Crystal; Symmetry; Case; Functional; Remark; Result
HfAl4C4; P6_3mc; (10-11) slab; r2SCAN meta-GGA; may be polar; surface formation energy 2.19 J m⁻²
HfTi4InGaC3; R3m; -; r2SCAN meta-GGA; -; volume 14.1 Å3/atom
HfNb2Cu; P4/nmm; spin-orbit: if heavy; Eliashberg theory (on r2SCAN's linear response, with PBEsol's spin-orbit correction); -; "superconducting Tc within the isotropic approximation to Eliashberg theory 13.5 K; r2SCAN superconducting critical temperature from the anisotropic Eliashberg equations with any spin–orbit coupling (SOC) correction applied 14.3 K; λe-ph 1.28; logarithmic average phonon frequency ω_log in r2SCAN, including any spin-orbit correction 12.5 meV; γ (r2SCAN, with SOC correction if any) 22.89 mJ/(mol K²); intrinsic London penetration depth from r²SCAN, with any correction for spin-orbit coupling 55 nm"
LiMoO2; R-3m; -; r2SCAN+U; -; "mean linear CTE at 300 K (r2SCAN+U, full QHA) 17.6 ×10⁻⁶ K⁻¹; fraction of the positive contribution to thermal expansion canceled by modes with negative Grüneisen parameters at 300 K (r2SCAN+U) 2 %"
CaTi2SnO6; R3; -; DD-r2SCANH with spin-orbit coupling; -; offset of the lowest direct gap above the band gap computed with DD-r²SCANH 0.14 eV
ordered Mg0.75Zn0.25O; Pm-3m; temperature: 300; Boltzmann equation in r2SCAN; -; "isotropic average of the lattice thermal conductivity tensor at 300 K (Boltzmann transport, r2SCAN meta-GGA) 22.72 W/(m K); r2SCAN phonon thermal conductivity κph in the direction of poorest heat conduction at 300 K 22.7 W/(m K); κL anisotropy (max/min) at 300 K from the r²SCAN phonon BTE 1.00; mean relative spectral width of the phonon modes at 300 K from Boltzmann transport theory at the r²SCAN level 1.52 %; wave-like tunneling fraction of the lattice thermal conductivity at 300 K from the Boltzmann transport equation with r2SCAN 2.75 %"
Y5Mo2O12; C2; -; r2SCAN+U; -; "theoretical direct gap Eg^dir 1.25 eV; theoretical energy gap including spin-orbit interaction 1.24 eV"
Ga3AlN4; Cm; -; r2SCAN meta-GGA; -; largest eigenvalue of κ_lat (r2SCAN, phonon BTE, T = 300 K) 158.70 W/(m K)
Cs2Sn2S3; I2_13; (301) slab; r2SCAN meta-GGA; -; surface formation energy 0.16 J m⁻²
Zn2CoO3; Imm2; temperature: 300; r2SCAN meta-GGA; without scattering by spins; "largest eigenvalue of κ_lat (r2SCAN, phonon BTE, T = 300 K) 49.89 W/(m K); average LTC at 300 K excluding isotope scattering, from r2SCAN Boltzmann transport calculations 51.20 W/(m K); r2SCAN phonon thermal conductivity in the a direction at 300 K from Boltzmann transport theory 47.11 W/(m K); BTE-calculated b-direction phonon thermal conductivity κph at 300 K in r2SCAN 46.36 W/(m K); lattice thermal conductivity along the c axis at 300 K (BTE, r2SCAN) 49.89 W/(m K)"
HfTaCo; P4/mbm; (001) slab, without spin polarization; r2SCAN meta-GGA; -; surface formation energy 2.51 J m⁻²
W9C4; R32; -; linear response in r2SCAN; -; λe-ph 0.62